Simulation summary

rhombohedral ordered Ge0.25Si0.75 (R-3), In substituting for Ge, 1 in 8 | TPSS (remark: doubtful: it includes the strain energy of another functional's geometry) | substitution energy 0.58 eV
HfSiO4 (I41/amd), As substituting for O, 1 in 24 | SevenNet-l3i5 (machine-learned potential) | substitution energy 8.89 eV
monoclinic AgAl5 (P2/m), Ti substituting for Al (next to 1 Ag and 11 Al), 1 in 30 | BLYP (remark: doubtful: it includes the strain energy of another functional's geometry) | substitution energy -0.81 eV
trigonal TaWSe4 (P-3m1), Cl substituting for Se (site 4 of 4), 1 in 24 | LDA (remark: doubtful: it includes the strain energy of another functional's geometry) | substitution energy -1.39 eV
orthorhombic ordered SnS1.5Se0.5 (Ima2), Bi substituting for Sn (next to 4 S and 2 Se), 1 in 8 | PBEsol (remark: doubtful: it includes the strain energy of another functional's geometry) | substitution energy 1.02 eV
hexagonal Ca3VCAs2 (P-6m2), Ta substituting for vanadium, 1 in 4 | PBEsol | substitution energy -0.38 eV
trigonal WVS2Se2 (P3m1), P substituting for S (next to 3 W), 1 in 8 | r2SCAN+D3(BJ) | substitution energy 1.83 eV
ilmenite-type ZnGeO3 (R-3), Ag substituting for Zn, 1 in 8 | LDA (remark: doubtful: it includes the strain energy of another functional's geometry) | substitution energy 4.05 eV